crystal	space group	case	theory	remark	result
Rb₂ZnI₃Cl	Immm	-	HSE06	-	calculated band gap E_g 2.56 eV
ZrPtS₃Te	P3m1	biaxially strained by +1% in the (0001) plane	r2SCAN+rVV10+SOC	-	volume 23.2 Å3/atom
MgZn₃Se₂STe	Pm	-	PBEsol	doubtful	mean clamped-ion dielectric constant 6.841; orientationally averaged refractive index in the long-wavelength limit 2.615
CuAlGe	F4̄3m	-	PET-OMAD-S (machine-learned potential)	-	elastic modulus C11 84.78 GPa; elastic modulus C12 99.48 GPa; elastic modulus C44 -8.12 GPa
Ta5Ge	Cmmm	on the lattice of Ta5Sn	r2SCAN	-	wavenumber of the lowest-lying optical phonon at the Brillouin zone centre (negative if imaginary) 39.11 1/cm
Al₄PAsSb₂	I4̄	-	PBEsol	-	elastic modulus C13 49.61 GPa; elastic modulus C33 96.05 GPa; elastic modulus C44 45.30 GPa; VRH Poisson's ratio 0.273; hardness (Vickers, empirical estimate) 5.270 GPa; v_L (polycrystal) 5.434 km s⁻¹
ordered Hf₀.₅Ti₀.₅Si	Pmn2₁	-	r2SCAN	-	mean density of states in a window of roughly ±0.2 eV centred on E_F 0.248 states/eV per atom
PdAg₃	Pm3̄m	-	LDA (VWN)	-	mean carrier speed at the Fermi energy 8.859 10⁵ m/s
AgGaCl3Br	P1	-2% uniaxial strain along [100]	PBEsol	-	volume 29.3 Å3/atom
Ga₄SnSb₂Te	I4̄2m	at 8 GPa	HSE06	-	volume 26.1 Å3/atom
ordered Ga₀.₄Al₀.₆P	I4̄m2	at 3 GPa	LDA	-	volume 19.3 Å3/atom
ordered Cd₀.₂₅Zn₀.₇₅S	Amm2	biaxially strained by -1.6% in the (001) plane	Stillinger-Weber (force field)	-	volume 20.8 Å3/atom
ZrCuGa5	P4/mmm	-	PBEsol	-	B_0 98 GPa
IrPdSi	F4̄3m	-	PBEsol+DMFT	-	largest persistent d-electron local moment in the paramagnet 0.012 μB; max. d-shell μ_inst 0.784 μB; ratio of the quasiparticle effective mass to the band mass 1.010
CuZnHgBS₄	I4̄	-	MACE-MPA-0 (machine-learned potential)	-	E_form -0.39 eV per atom
Cr₂Mn₃Al	P4/mmm	+3% biaxial strain parallel to (001), zero out-of-plane strain	HSEsol	-	mean density of states in a window of roughly ±0.2 eV centred on E_F 0.185 states/eV per atom; ΔE vs. the undeformed cell 40.58 meV per atom; ⟨σ_∥⟩ (tension positive) 18.80 GPa
chromium disilicide (CrSi₂)	P4/mmm	-	rVV10	not the ground state	magnetization M 0.49 μB/atom
MgP2O6	P-31m	-	r2SCAN	-	m_h* (harmonic average over directions) 2.724 m0
KLaCs2I6	R3	on the lattice of KLaTl2I6	r2SCANh	-	calculated band gap E_g 4.72 eV
Ba2SSe	P4/mmm	-	PET-OMat-S (machine-learned potential)	-	volume 35.6 Å3/atom
Cd₂PbS₂Se	P1	-	PBEsol	-	calculated min. direct gap 1.068 eV
Y₂PtSi	Amm2	-	PET-OMAD-S (machine-learned potential)	-	Hill shear modulus 41.55 GPa; Young's modulus (Voigt–Reuss–Hill average) 108.5 GPa; VRH Poisson's ratio 0.306; v_L (polycrystal) 4.404 km s⁻¹; S-wave velocity of the polycrystalline material 2.328 km s⁻¹; Debye temperature Θ_D from the average sound velocity 277.7 K
A15 Mo₃Ga	-	-	PET-OMAD-S (machine-learned potential)	-	Hill shear modulus 122.3 GPa; Young's modulus (Voigt–Reuss–Hill average) 311.8 GPa; elastic modulus C11 444.1 GPa; elastic modulus C12 124.2 GPa; elastic modulus C44 102.1 GPa; maximum zone-centre phonon frequency ω_max of the modelled cell 265.1 1/cm
InGa₂AlAs₄	C2/m	-	r2SCAN	-	calculated band gap E_g 0.00 eV